DFT results

Formula & Space group & System & Theory & Remark & Result \\
\hline
In3IrAu2 & P4/mmm & - & vdW-DF-cx & - & E_f 0.0 eV atom⁻¹ \\
GaAuMg2Se4 & I-42m & at 6 gigapascals & MN15 & - & atomic volume 23 Å3/atom \\
PdRb2F2I2 & Pmm2 & - & PBEsol & - & atomic volume 30 Å3/atom \\
RuNi3Nb8 & C2/m & -3% isotropic strain within the (001) plane & PET-OMAD-S (machine-learned potential) & - & E_strained − E_unstrained 18.93 meV atom⁻¹; mean biaxial stress (tension positive) -6.896 GPa \\
ordered GaP0.875As0.125 & F-43m & - & AM05 & - & calculated E_g 1.4 eV \\
GaZnNiCo & I-4m2 & - & MVS & - & N(E) within ~0.2 eV of E_F 0.616 states/eV per atom; avg. Fermi velocity v_F 3.627 10⁵ m/s \\
Zn3Be2S4Te & R3m & - & HISS & - & calculated minimum direct energy gap 2.762 eV \\
ordered Ba0.5Ca0.5InN & Imma & lattice parameters set to BaSrIn2N2 values & PBEsol & without LO-TO splitting & maximum zone-center phonon frequency (no LO-TO splitting) 573 cm-1 \\
ordered In0.5Ga0.5AlO3 & R-3 & - & r2SCAN & without LO-TO splitting & maximum zone-center phonon frequency (no LO-TO splitting) 712 cm-1 \\
ZnSi & R-3m & on the lattice of ZnAl & HSE06 & doubtful & avg. Fermi velocity v_F 12.74 10⁵ m/s \\
B19 IrW & Pmma & +0.8% isotropic strain within the (001) plane & PBEsol & without LO-TO splitting & maximum zone-center phonon frequency (no LO-TO splitting) 188 cm-1 \\
1T-HfSe2 & P-3m1 & uniaxial strain ε = -2.4% along [11-20] & r²SCAN+D3(BJ) & - & E_strained − E_unstrained 5.867 meV atom⁻¹; uniaxial stress (tension positive) -3.112 GPa \\
AuHf & P4/mmm & - & PBEsol & - & resistivity–mean free path product in the basal plane 5.602 10⁻¹⁶ Ω m²; c-axis resistivity–mean free path product 8.684 10⁻¹⁶ Ω m² \\
TaScO4 & I-4m2 & uniaxial strain ε = -0.75% along [001] & r2SCAN & - & calculated E_g 3.2 eV \\
AlScCs2Te4 & C2 & - & r2SCAN & - & E_f -1.2 eV atom⁻¹ \\
wurtzite MgS & P6_3mc & from an initial WZ structure & WC & doubtful: it includes the strain energy of another functional's geometry & relative energy E_rel (reference: P42/mnm structure) -41.59 meV atom⁻¹ \\
TaTl2KO4 & Cm & (001) in-plane biaxial strain of -1.5%, no out-of-plane cell relaxation & r2SCAN & - & frequency of the lowest Γ-point optical mode (negative values denote imaginary frequencies) 26.47 cm-1; mean high-frequency relative permittivity 3.979; static refractive index n(0) averaged over directions 1.995 \\
Ga7P4Sb3 & R3m & - & PET-OMat-S (machine-learned potential) & - & c44 29.48 GPa; VRH Poisson's ratio 0.261; empirically estimated Vickers hardness 4.874 GPa; polycrystalline longitudinal elastic wave velocity v_l 4.610 km s⁻¹; transverse wave speed c_T in a polycrystalline solid 2.621 km s⁻¹; Debye characteristic temperature from elastic data 298.0 K \\
Mg2Ge3S3Se2 & R-3m & - & SOGGA & - & orientationally averaged effective hole mass (harmonic average) 0.427 m_e \\
HfCo2Si2 & I4/mmm & +1.5% isotropic strain within the (100) plane & PBEsol & - & bulk resistivity at room temperature 13 μΩ cm \\
Ti2TaNbC4 & P2/m & - & r2SCAN & - & N(E) within ~0.2 eV of E_F 0.293 states/eV per atom \\
Al2InZr & I-4m2 & - & HISS & - & calculated E_g 0.0 eV \\
NiCo3Fe2 & C2/m & - & PBEsol & - & magnetic moment 1.8 μB/atom \\
PtLu & Cmcm & - & rev-vdW-DF2 & - & N(E) within ~0.2 eV of E_F 0.638 states/eV per atom; avg. Fermi velocity v_F 5.046 10⁵ m/s \\